DFT results

compound  symmetry  case  theory  result
Ir(CH2CHCH2)3 adsorbed on Ir(211) precovered with 2.2 CH2CHCH2 per nm²  -  1.82 nm² cell  rev-vdW-DF2  d_min(Ir_ads-Ir_surf) 2.72 angstrom; shortest C-Ir distance (adsorbate C, surface Ir) 2.08 angstrom; shortest H-Ir distance (adsorbate H, surface Ir) 1.90 angstrom; longest carbon-carbon bond length in the adsorbate 1.50 angstrom; maximum Ir-C bond length within the adsorbate 2.23 angstrom; intramolecular C–H bond length of the adsorbed species 1.17 angstrom
MgO  Fm-3m  B on Mg's site next to B on Mg's site, charge +2, Ci symmetry  r2SCAN meta-GGA  average B–O distance over 3 neighbors for the second of the defect's two B atoms 1.404 angstrom; ⟨d(B–O)⟩ over 3 O neighbors of one of the defect's two B atoms 1.404 angstrom; total spin magnetic moment 0 Bohr magnetons